Calculated properties

formula & symmetry & functional & density of states within about 0.2 eV of the Fermi level [states/eV per atom] & mean Fermi velocity [10⁵ m/s] \\
\hline
tetragonal AgCu$_2$Sn & I$\bar{4}$m2 & OFR2 & 0.276 & 9.489 \\